| Formula | Symmetry | Case | Theory | Remark | Result |
|---|---|---|---|---|---|
| ZrMnPt2 | P4/mmm | neutral Mn vacancy, 32-atom cell | DFT (r2SCAN) | - | density of states within about 0.4 eV of the Fermi level 0.531 states/eV per atom; spin polarisation near the Fermi level -54.92 %; net spin moment of the cell 21.37 μB; largest spin moment on one atom 3.969 μB |
| tetragonal Pd2Ti | I4/mmm | - | r²SCAN+rVV10+SOC | - | density of states within about 0.4 eV of the Fermi level 0.591 states/eV per atom |
| orthorhombic Al2GaRu3 | Cmmm | neutral Ga vacancy, 24-atom supercell | r²SCAN+SOC | - | density of states within about 0.4 eV of the Fermi level 0.895 states/eV per atom |
| hexagonal CoTiSi | P-62m | substitutional Nb impurity at the Ti site, 1/9 substitution | DFT (r2SCAN) | doubtful: the average over energy may be far from the value at the Fermi level itself, and can even change the other way | density of states within about 0.4 eV of the Fermi level 0.649 states/eV per atom |